Computed values

According to r2SCAN, a nearest-neighbor V_O–Li_Be pair in wurtzite beryllium oxide (P63mc, #186) (q = +1) (remark: such values missed their lab check, which had only other elements; functionals differ on Be's initial-state shifts) has an initial-state Be 1s binding-energy shift from the perfect crystal (mean over 2 atoms 2.5 Å from the defect's centre) of 1.13 eV, an initial-state Be 1s binding-energy shift from the perfect crystal (one atom 2.6 Å from the defect's centre) of 1.06 eV, an initial-state Be 1s binding-energy shift from the perfect crystal (mean over 2 atoms 2.8 Å from the defect's centre) of 0.19 eV and an initial-state Be 1s binding-energy shift from the perfect crystal (mean over 2 atoms 3.4 Å from the defect's centre) of 0.06 eV.